First-principles data

| Compound | System | Functional | Remark | +6/+5 trap level above the valence band edge of amorphous InGaZnO₄ [eV] | +5/+4 trap level above the valence band edge of amorphous InGaZnO₄ [eV] | +4/+3 trap level above the valence band edge of amorphous InGaZnO₄ [eV] |
|---|---|---|---|---|---|---|
| O-vacancy defect with NH added, near the a-SiO₂/a-InGaZnO₄ heterointerface | a-InGaZnO₄ side of interface 1, d = 3.3 Å | HISS | one site in one model; a metastable level in HSE06; the passivant doesn't stay bonded at the defect; includes a wider rearrangement of the stack; an unsure charge correction; its depth differs with its charge; the same calculation in HSE06 missed its lab check | 1.99 | 1.49 | 2.47 |